In₂GaN₂As (space group C2), Se on the N site (next to 2 Ga and 2 In), 1 in 10 / r2SCAN (remark: doubtful: it includes the strain energy of another functional's geometry) / substitutional energy: -1.24 eV
InAlN2 (space group P3m1), neutral Al vacancy, 36-atom cell, from the pure elements / PBE / defect formation energy: 8.15 eV